{"formula": "rhombohedral BaBiO3", "sg": "R-3", "case": "(11-20) surface, 6.2 Å film", "xc": "r2SCAN", "valence band maximum below the vacuum level [eV]": 5.44}
{"formula": "Tl2LiAgBr2Cl2", "sg": "Pmm2", "xc": "HSE06", "theoretical Eg [eV]": 2.94}
{"formula": "La2AsTe", "sg": "R-3m", "case": "neutral H interstitial, 28-atom cell", "xc": "rMS-RPBEl", "average DOS within approximately ±0.4 eV of the Fermi level [states/eV per atom]": 0.373}
{"formula": "TaMo2Se2Te4", "sg": "P3m1", "case": "neutral Mo(Ta) defect, supercell size: 36 atoms, reference: pure elements", "xc": "r2SCAN+rVV10", "formation enthalpy [eV]": 0.65}
{"formula": "MgH4O2I2", "sg": "C2/m", "case": "S substituting for I, 1 in 6", "xc": "r2SCAN", "substitution energy E_sub [eV]": 2.09}
{"formula": "CsVN2", "sg": "Fd-3m", "xc": "PBEsol", "mass per unit volume [g/cm³]": 4.961, "nearest-neighbor distance averaged over all atoms [angstrom]": 2.202, "unit-cell edge length a [angstrom]": 8.278, "mean bond length at the Cs site for 20-fold coordination [angstrom]": 3.493}
{"formula": "Ag6Sn5", "sg": "C2/c", "case": "neutral Ag(i) defect, 44 atoms per supercell", "xc": "r2SCAN+D3(BJ)-ATM", "average DOS within approximately ±0.4 eV of the Fermi level [states/eV per atom]": 0.347}
{"formula": "ordered In0.2Ga0.8N", "sg": "Cm", "case": "Si(Ga) defect (site 3 of 4), 1/12 substitution", "xc": "BEEF-vdW", "remark": "doubtful: it includes the strain energy of another functional's geometry", "substitution energy E_sub [eV]": -0.46}
{"formula": "NbTi2Te6", "sg": "C2/m", "xc": "HSE06", "average DOS within approximately ±0.4 eV of the Fermi level [states/eV per atom]": 0.425}
{"formula": "TaWMo2Se8", "sg": "Cm", "xc": "LDA", "average DOS within approximately ±0.4 eV of the Fermi level [states/eV per atom]": 0.317}
{"formula": "NbMoS2Se2", "sg": "P-1", "case": "neutral Nb vacancy, 24-atom cell", "xc": "r2SCAN+rVV10", "remark": "doubtful: the average over energy may be far from the value at the Fermi level itself, and can even change the other way", "average DOS within approximately ±0.4 eV of the Fermi level [states/eV per atom]": 0.400}
{"formula": "Rb2InBiBrCl5", "sg": "P1", "xc": "HSE06", "E_form [eV per atom]": -1.42}
{"formula": "Fe13Ga3", "sg": "Amm2", "xc": "PET-OMat-S (machine-learned potential)", "GH [GPa]": 53.55, "polycrystalline Young's modulus (Hill) [GPa]": 140.6, "VRH Poisson's ratio": 0.312, "longitudinal wave speed cL in a polycrystal [km/s]": 4.922, "isotropic aggregate VS [km/s]": 2.571, "Debye temperature ΘD from the average sound velocity [K]": 374.3}
{"formula": "YAuBi2", "sg": "P4/nmm", "xc": "PET-OMat-S (machine-learned potential)", "volume per atom [Å³/atom]": 26.7}
{"formula": "La14InSn", "sg": "P4/mmm", "xc": "HSE06", "average DOS within approximately ±0.4 eV of the Fermi level [states/eV per atom]": 1.048}
{"formula": "Cs4MgAsP", "sg": "R3m", "xc": "HSE06", "theoretical Eg [eV]": 1.05}
{"formula": "Nb5VW4", "sg": "P4/mmm", "xc": "PBEsol", "wavenumber of the lowest-lying optical phonon at the Brillouin zone centre (negative if imaginary) [cm^-1]": 39.33}
{"formula": "Ag2Cu4Al(11-20)", "sg": "R3m", "case": "slab thickness = 5.5 Å", "xc": "optB88-vdW", "workfunction [eV]": 4.13}
{"formula": "SrCo2Zn3", "sg": "P6/mmm", "case": "neutral V(Sr) defect, supercell size: 36 atoms, reference: pure elements", "xc": "PET-OMat-S (machine-learned potential)", "formation enthalpy [eV]": 2.27}
{"formula": "MoAlN2", "sg": "P3m1", "case": "C substituting for N (next to 3 Al and 1 Mo), 5.56% C", "xc": "r2SCAN", "remark": "doubtful: the cells may differ in a second way, such as a distortion that only some of them made, so their differences needn't come from the stated change", "average DOS within approximately ±0.4 eV of the Fermi level [states/eV per atom]": 0.293}
{"formula": "PtSnSe", "sg": "Pca21", "case": "(100) surface, 12.5 Å film", "xc": "HSE06", "remark": "doubtful: it includes the strain energy of another functional's geometry", "surface energy [J m⁻²]": 1.04}
{"formula": "IrCuAl6", "sg": "P4/mmm", "xc": "r2SCAN", "average DOS within approximately ±0.4 eV of the Fermi level [states/eV per atom]": 0.383}
{"formula": "Y2Pt3ZnGa4", "sg": "C222", "case": "Cu substituting for Pt (4-fold site), 1 in 9", "xc": "BLYP", "remark": "doubtful: it includes the strain energy of another functional's geometry", "substitution energy E_sub [eV]": 1.31}
{"formula": "Y6Ga2Al(10-10)", "sg": "P-62m", "case": "slab thickness = 6.7 Å", "xc": "HSE06", "remark": "doubtful: it includes the strain energy of another functional's geometry", "surface energy [J m⁻²]": 1.06}
{"formula": "Y4Ir7Ge6", "sg": "Im-3m", "case": "Sn(Ge) defect, dopant: Sn, 16.7%", "xc": "HISS", "average DOS within approximately ±0.4 eV of the Fermi level [states/eV per atom]": 0.262}
{"formula": "TiPdZn2", "sg": "F-43m", "case": "Cu(Pd) defect, 1/8 substitution", "xc": "OFR2", "average DOS within approximately ±0.4 eV of the Fermi level [states/eV per atom]": 0.440}
{"formula": "Rb2AgBr3", "sg": "Pnma", "case": "Pb(Ag) defect, 1/8 substitution", "xc": "optPBE-vdW", "remark": "doubtful: it includes the strain energy of another functional's geometry", "substitution energy E_sub [eV]": 1.00}
{"formula": "AgIn5", "case": "(110)-cut slab, t ≈ 9 Å, outermost In atoms replaced with Cd", "xc": "LDA", "workfunction [eV]": 4.37}
{"formula": "Sr2Rh4InAs3", "sg": "P-4m2", "case": "neutral V(Rh) defect (site 1 of 3), 30 atoms per supercell", "xc": "OFR2", "average DOS within approximately ±0.4 eV of the Fermi level [states/eV per atom]": 0.573}
{"formula": "HfTaC2", "sg": "R-3m", "case": "W(Ta) defect, 1/7 substitution", "xc": "rev-vdW-DF2", "substitution energy E_sub [eV]": 1.59}
{"formula": "V2Mn3Ru3", "sg": "R3m", "case": "neutral v(Ru) defect (site 2 of 3), 32 atoms per supercell", "xc": "r2SCAN", "remark": "doubtful", "average outward breathing displacement of the defect's nearest neighbours [angstrom]": -0.041, "largest displacement magnitude among host-lattice atoms [angstrom]": 0.318}
{"formula": "Ti3Ga", "sg": "Pm-3n", "xc": "PBEsol", "average DOS within approximately ±0.4 eV of the Fermi level [states/eV per atom]": 1.293}